## HCOOH* dissociation to HCOO* + H* on O/Ru(10-15) with 8.9 O atoms/nm², cell cross-section 1.35 nm^2
harmonic transition-state theory on optB88-vdW//rev-vdW-DF2 results
remark: the same calculation in rev-vdW-DF2 missed its lab check on clean surfaces' barriers; the layer rearranges into a higher form than its reference, and a lower one may exist; the search may have missed a lower arrangement of the layer; any barrier to entering the layer is left out
log10 of the reactive sticking coefficient at 300 °C, neglecting site blocking by the layer: -1.6